First-principles data

transition-state theory on r²SCAN+rVV10 gives the reaction [C5H7O2]* + Ru(tmm)(CO)3 → [C5H7O2]Ru(tmm)(CO)2* + CO (Ru(tmm)(CO)3 = tricarbonyl(trimethylenemethane)ruthenium) at a full inhibitor layer of acetylacetone (enol) (bound by Hacac + OH* → C5H7O2* + H2O; 2.8 per nm²), less one molecule per cell, on Cu2O(100) with 5.6 bridging OH per nm² (a model of copper's native oxide) (1.43 nm² cell, gas at 10 Pa) (remark: not checked against measurements; an unconfirmed saddle; with estimated vibrations) a log10 of the prefactor of the reaction from the adsorbed state in s⁻¹ (250 °C) of 12.4 and a log10 of the rate constant of the reaction from the adsorbed state in s⁻¹ (250 °C) of -8.0.

LAK on r²SCAN geometries predicts that an In atom (neighbours O at 2.16, 2.19, 2.21, 2.21, 2.25 and 2.31 Å; nearest metal Zn at 3.04 Å; 4.95 Å from the defect) at an O vacancy holding one H (charge 0; as H on metal; the missing O was bonded to 1 In and 3 Zn; nearest metals Zn at 1.7 Å, In at 1.9 Å, Zn at 2.1 Å, Zn at 2.6 Å and Zn at 3.5 Å) in non-crystalline In–Ga–Zn oxide with [In]:[Ga]:[Zn] = 1:1:2 (remark: a learned potential made the glass; it may ionize in a larger cell; this form is never the stable one in HSE06) has a net s spin on the atom (in its PAW sphere) of 0.005 electrons, a net p spin on the atom (in its PAW sphere) of 0.002 electrons and a net d spin on the atom (in its PAW sphere) of 0.001 electrons.

RPBE//rev-vdW-DF2 gives WO2Cl2 adsorbed on W(110) (remark: the same calculation in rev-vdW-DF2 missed its lab check; a pose with a barely broken bond is lower; some starts fell apart, so it may be short-lived) an adsorption energy (negative if bound) of -2.31 eV and a formation energy (against W(s), HCl(g), H2O(g) and H2(g)) of -3.30 eV.

r²SCAN + transition-state theory with r²SCAN vibrations gives Ca on Al's site paired with one Al vacancy in Al4Ca (I4/mmm) (remark: this method missed its lab check on diffusion in compounds) a log10 of the defect's own diffusion coefficient in cm²/s at 300 °C (along c) of -20.2.

r²SCAN+rVV10 gives P21/c Hf₀.₅Zr₀.₅O₂ co-doped with 6.25% Gd and 6.25% Ga on the cation sublattice, charge-compensated by vacancies on 3.12% of O sites (stress-free, one quasi-random Hf14Zr14Gd2Ga2O62 cell) (remark: not checked against measurements) an energy relative to the polar Pca21 phase of -21.2 meV per formula unit.

optB88-vdW//rev-vdW-DF2 gives MoN(PF3) adsorbed on Mo/N-terminated β-Mo2N(001) (remark: the same calculation in rev-vdW-DF2 missed its lab check) a formation energy (against Mo(s), HF(g), PH3(g), NH3(g) and H2(g)) of -1.88 eV.

GGA-PBEsol gives a rutile TiO₂ supercell (8 formula units) with 1 La and 1 P substituting for Ti atoms (lowest arrangement found, stress-free, space group P1, the ideal rutile cell's axes a ≤ b, single domain at 0 K and fixed strain) (remark: the same calculation in r2SCAN+rVV10 missed its lab check; the rutile cell is partly reconstructed; undoped rutile TiO2 comes out much too soft) a mean static permittivity of 24.9, a static permittivity along a of 23.1, a static permittivity along b of 24.2 and a static permittivity along c of 27.3.

r²SCAN-D4/SMD//B3LYP-D4 predicts that HF₂⁻-mediated Si–O bond scission in aqueous Si(OH)₃-OTi(OH)₃ (a molecular model of titanium silicate) (3 further explicit waters, etchant at 1 mol/L, associative path) (remark: this method missed its lab check; includes the metal's uptake of water; the metal may hold too few waters; forms with a further bridge, which can be much lower, were left out) has a Gibbs energy of the reactant complex relative to the separated reactants (25 °C) of -17.7 kJ/mol, a Gibbs energy of the first transition state relative to the separated reactants (Si-F forms and H transfer, 25 °C) of 31.0 kJ/mol, a Gibbs energy of the intermediate relative to the separated reactants (adduct, 25 °C) of 8.4 kJ/mol, a Gibbs energy of the second transition state relative to the separated reactants (Si-O breaks, 25 °C) of 26.9 kJ/mol and a Gibbs energy of the product complex relative to the separated reactants (25 °C) of -9.0 kJ/mol.

LAK on r²SCAN geometries gives a Ga atom (bonded to 6 O; 3.63 Å from the defect) at an O vacancy (charge 0; the missing O was bonded to 1 In and 3 Ga; nearest metals Ga at 1.3 Å, In at 2.2 Å, Ga at 2.4 Å, Ga at 3.0 Å and In at 3.5 Å) in a-InGaO (In:Ga = 1:5) (remark: such values missed their lab check; a learned potential made the glass) a quadrupole coupling C_Q of ⁷¹Ga of -10.7 MHz.

LAK on r²SCAN geometries predicts that an O atom (bonded to 2 Ga and 1 Zn; 3.14 Å from the defect) at interstitial H (charge -1; as a hydroxyl; nearest metals Ga at 2.4 Å, Zn at 2.5 Å, Zn at 2.5 Å, Zn at 2.6 Å and Zn at 3.0 Å) in amorphous Ga-Zn oxide (Ga:Zn = 1:2) (remark: such values missed their lab check; a learned potential made the glass; it may ionize in a larger cell; metals trap two of the electrons, and in HSE06 such forms are almost never as stable as charge +1) has a quadrupole coupling C_Q of ¹⁷O of 4.90 MHz.

RPBE at r²SCAN's lattice predicts that a complex of a C antisite on the Si site and B replacing Si (C(Si)–B(Si)) in 4H-silicon carbide (4H polytype, charge +1, C1 symmetry) (remark: the structure may be metastable in r2SCAN; the structure changed as it relaxed; further local modes may be missing) has a bond length C-C (the shortest at the defect) of 1.526 Å and a mean distance from B to 3 C neighbours (for the defect's B) of 1.634 Å.

rev-vdW-DF2 predicts that atomic Cl adsorbate on the Mo₅Si₃(110) surface with Si termination (remark: this method missed its lab check) has an adsorption energy (negative if bound) of -3.89 eV and a formation energy (against HCl(g) and H2(g)) of -1.61 eV.

rev-vdW-DF2 predicts that single Pt atom on free-standing monolayer 1H-TaS₂ with a single Ta vacancy (where it lands, in a periodic sheet of 47 atoms) has a work function (on the atom's side) of 6.02 eV.

harmonic transition-state theory on optB88-vdW//rev-vdW-DF2 gives the reaction Co(PF3)2* → Co(PF3)* + PF3* on Co/Si-terminated CoSi(100) (remark: the same calculation in rev-vdW-DF2 missed its lab check on barriers; no saddle, as the path falls straight to the products) a log10 of the backward rate constant in s⁻¹ (300 °C, per site at unit coverages) of 12.0.

r²SCAN+rVV10 predicts that one indium atom on free-standing monolayer 1H-WSe₂ with a vacancy of one tungsten and all its six selenium neighbours (where it lands) has a Bader charge of In of 0.12 e, a Hirshfeld moment of In of 0.04 μB, a net spin moment of 1 μB and a shortest In-W distance of 3.07 Å.

r²SCAN+rVV10 predicts that the reaction Al* + 3 F* + 3 SiBr4(g) → Al vacancy + AlBr3(g) + 3 SiFBr3(g) at a top Al atom (originally bonded to 3 F and 3 O) on fluorinated α-Al2O3(0001), with 10.2 F per nm² (in a rebuilt form of the surface, 1.37 nm² cell) (remark: this method missed its lab check on which materials etch; the starting site has a lower form; the surface has many rebuilt forms, and lower ones may exist) has an overall reaction energy per atom removed of 3.75 eV.

a collision-limit estimate on ωB97M-V//PBE0-D3(BJ) with Lindemann falloff gives the gas-phase reaction Ir(cod)Cp → Ir(cyclo[CH2CH2CHCHCH2CHCHCH])Cp + H (cod: 1,5-cyclooctadiene) (remark: not checked against measurements) a log10 of an upper bound on the rate constant in s⁻¹ (300 °C, in 100 Pa of N2) of -17.6.

r²SCAN ΔSCF on r²SCAN+rVV10 geometries predicts that an O atom (in C7H9O2Si; bonded to H and Si; accepting an H bond from O, donating an H bond to O) of the adsorbed product of the step O-SiPh(OMe)2* + H2O → O-SiPh(OH)(OMe)* + MeOH (earlier: SiPh(OMe)3 binds at O-H and loses OMe as MeOH) on α-cristobalite SiO₂(101) slab with single (Q3) silanols at a coverage of 4.9 nm⁻² (coverage 0.61 per nm²) (remark: not checked against measurements; the product may have lower forms) has a core-level O 1s binding-energy shift (relative to O bonded to 2 H in gaseous H2O) of -1.53 eV, an initial-state part of the O 1s shift (relative to O bonded to 2 H in gaseous H2O) of 0.68 eV and a final-state (screening) part of the O 1s shift (relative to O bonded to 2 H in gaseous H2O) of -2.21 eV.

HSE predicts that interstitial Au in zinc-blende AlAs (F-43m) (with the pure elements as reservoirs) (remark: a lower state may be missing; not checked against measurements) has a formation energy with Fermi level in mid gap of 2.11 eV, a most stable charge with Fermi level in mid gap of 1 e, a formation energy with Fermi level at valence band top (charge +1) of 1.07 eV, a formation energy with Fermi level at valence band top (charge 0) of 2.71 eV and a formation energy with Fermi level at valence band top (charge -1) of 4.44 eV.

LAK on r²SCAN geometries gives an O atom (bonded to 1 In and 3 Zn; to 2 In and 2 Zn without the defect; 2.48 Å from the defect) at interstitial H (charge -1; as a hydroxyl; nearest metals Zn at 2.4 Å, Zn at 2.5 Å, Zn at 2.6 Å, Zn at 2.6 Å and Zn at 2.7 Å) in a-InZnO (In:Zn = 1:3) (remark: such values missed their lab check; a learned potential made the glass; it may ionize in a larger cell; metals trap two of the electrons, and in HSE06 such forms are almost never as stable as charge +1) a quadrupole coupling C_Q of ¹⁷O of 1.81 MHz.

ωB97M-V/SMD//B3LYP-D4 with no outer waters and a literature proton hydration energy gives the reaction [PtCl₂(H₂O)₂](aq) ⇌ [PtCl₂(OH)(H₂O)]⁻(aq) + H⁺(aq) (remark: this method missed its lab check; the method's mean absolute error on like measurements is 4.1 log units) a pKa at 25 °C of 3.5 and a standard Gibbs energy of reaction at 25 °C of 19.8 kJ/mol.

PBE0-D3(BJ)//ωB97X-D3(BJ) gives the Br-loss channel forming SiBr₂I⁻ in DEA to gaseous SiBr₃I (remark: not checked against measurements) a thermochemical threshold energy at 0 K of 0.58 eV.

rev-vdW-DF2 gives SiH₂SiH₂* dissociation to 2 SiH₂* on the Si termination of TaSi₂(101̄2) a Si-Si distance in the transition state (breaking bond) of 2.95 Å, a magnitude of the transition state's imaginary frequency (rigid slab) of 60 cm-1, a net Bader charge on the adsorbate in the transition state of -0.56 e and a zero-point correction to the forward barrier of 0.00 eV.

r²SCAN gives a Zn atom (bonded to 4 O; 3.51 Å from the defect) at an O vacancy holding one H (charge -1; as H on metal; the missing O was bonded to 4 Zn; nearest metals Zn at 1.8 Å, Zn at 1.9 Å, Zn at 2.2 Å, Zn at 2.8 Å and Zn at 3.4 Å) in amorphous In-Zn oxide (In:Zn = 1:5) (remark: not checked against measurements; a learned potential made the glass; it may ionize in a larger cell; metals trap two of the electrons, and in HSE06 such forms are almost never as stable as charge +1; without the cell's charged background, about 0.2 eV higher per unit of positive charge; with the core hole its sign may differ) an initial-state Zn 1s binding-energy shift (relative to its element's mean in the defect-free film) of 0.12 eV and an initial-state Zn 1s binding-energy shift (relative to the same atom without the defect) of 0.05 eV.

HSE gives a Ga DB (As_2O back-bonded) near Al₂O₃/In₀.₅Ga₀.₅As(001) with cation termination (0.5 Å into the In0.5Ga0.5As from interface 2, the lower cation-terminated (001) face of In0.5Ga0.5As against Al2O3, total charge 0, reaction: Ga• + H2 → Ga-H + H) (remark: one path at one site in one model; the released atom ends up bonded, not free; not checked against measurements) an energy of the transition state relative to the neutral dangling bond alone and H2 in the gas of 1.13 eV, an energy of the final state relative to the neutral dangling bond alone and H2 in the gas of 1.05 eV and a reaction energy from separated reactants to separated products of 1.54 eV.

B2GP-PLYP-D3(BJ)//ωB97X-D3(BJ) gives the gas-phase dissociative ionization e⁻ + (CH2SiCl2)2 → C2H3Cl4Si2 (SMILES Cl[Si]1(Cl)[CH][Si](Cl)(Cl)C1) + H⁺ + 2 e⁻ (parent molecule: 1,1,3,3-tetrachloro-1,3-disilacyclobutane) (remark: not checked against measurements) a thermochemical threshold energy at 0 K of 17.73 eV.

PBEsol + Boltzmann transport predicts that hexagonal Rh₃Nb (P6₃/mmc) (remark: the same calculation in r2SCAN missed its lab check) has a phonon-limited resistivity at 373 K (along a) of 13.3 μΩ cm, a phonon-limited resistivity at 373 K (along c) of 12.0 μΩ cm and a phonon-limited resistivity at 373 K (averaged over directions) of 12.8 μΩ cm.

rev-vdW-DF2//r²SCAN+rVV10 gives the reaction H(g) → H(surface) on rearranged form of bare C54-TiSi2(001), after adsorbing 23.0 H per nm² (1.57 nm² cell) (remark: not checked against measurements; a rebuilt layer, which a real surface needn't reach) a mean reaction energy (from zero up to this coverage) of -2.54 eV.

r²SCAN+rVV10 on rev-vdW-DF2 geometries predicts that an ordered monolayer of the alcohol C4H10O (R-OH → RO* + ½ H2, R = butyl) on bare Co(0001) (remark: not checked against measurements; a small difference, which magnifies errors) has a reaction energy per added molecule (on going from 3.81 to 4.76 per nm², negative if favourable) of -0.2 eV and a reaction energy per added molecule (on going from 4.76 to 5.44 per nm², negative if favourable) of -0.9 eV.

r²SCAN gives cubic gallium(III) arsenide (F4̄3m) (in tension along [210], other stresses relaxed) (remark: this method missed its lab check) an ideal tensile strength (first peak of the true stress) of 14.6 GPa and a ratio of the ideal strength to the Young's modulus of 0.139.

transition-state theory on optB88-vdW//r²SCAN+rVV10 gives H2O adsorbed on a full inhibitor layer of hexafluoroacetylacetone (enol) (bound by Hhfac → C5HO2F6* + ½ H2; 2.5 per nm²) on bare Ru(0001) (1.57 nm² cell, gas at 10 Pa) (remark: r2SCAN+rVV10 missed its lab check on layers' densities and losses; includes a rearrangement of the surface) a log10 of the equilibrium fractional coverage by the intact molecule, ignoring reactions (250 °C) of -5.8.

ωB97M-V//ωB97X-D3(BJ) predicts that gaseous TiCpMe2⁻ (triplet, anion of: (cyclopentadienyl)dimethyltitanium) (remark: the singlet is spin-contaminated, so the true gap is probably about twice this) has an electronic energy of the singlet relative to the triplet of 0.26 eV.